Simulation summary

1. Si3GeSn2 (Imm2): GFN1-xTB (tight binding) average volume per atom 25.5 A^3/atom
2. Ba3GeO4 (Pm-3m): MACE-MPA-0 (machine-learned potential) bulk modulus B 74 GPa
3. Ge2N2O (Cmc2_1), ε_biax = +1% in the (001) plane: DFT (PBE) hole effective mass m_h* harmonically averaged over directions 1.630 m₀, E(ε) − E(0) 1.381 meV/atom, half-trace of the in-plane stress tensor (compression negative) 1.910 GPa
4. wurtzite SiGe, ε_biax = +3.6% in the (0001) plane: r2SCAN meta-GGA average volume per atom 22.7 A^3/atom
5. BaSrIrO4 (I4mm): DFT (PBEsol) cell parameter a 3.933 Å, unit-cell edge length c 12.88 Å, volumetric mass density 8.019 g/cm³, average distance from each atom to its closest neighbor 2.149 Å
6. MgZnF4 (Cmmm): AM05 (remark: doubtful: it includes the strain energy of another functional's geometry) enthalpy of formation -2.81 eV/atom
7. InAlCdO4 (R3m), in the InAlZnO4 lattice: SevenNet-l3i5 (machine-learned potential) (remark: without LO-TO splitting) top zone-centre optical mode 787 cm⁻¹
8. zinc-blende cadmium monosulfide: SevenNet-l3i5 (machine-learned potential) polycrystalline shear modulus in the Voigt-Reuss-Hill approximation 15.32 GPa, E_VRH 41.95 GPa, C11 65.21 GPa, C12 47.35 GPa, C44 21.99 GPa, Hill-averaged Poisson ratio 0.369; vs lab value: CdS (P63mc): shear modulus 15 GPa, Young's modulus 45 GPa, Poisson's ratio 0.38
9. LaYAu2Bi4 (P4mm), [100] axis strained uniaxially by +2%: DFT (PBEsol) average volume per atom 26.2 A^3/atom
10. Mg6ZnO7 (C2/m): rigid-ion Morse (force field) lowest optical-branch frequency at the BZ center (negative for an imaginary mode) 142.6 cm⁻¹
11. Zn3Se2Te (Imm2): SevenNet-l3i5 (machine-learned potential) (remark: without LO-TO splitting) top zone-centre optical mode 202 cm⁻¹
12. SrMg2Bi2 (P-3m1), -1.2% uniaxial strain along [11-20]: PBE+D3(BJ) calculated minimum direct band gap 0.530 eV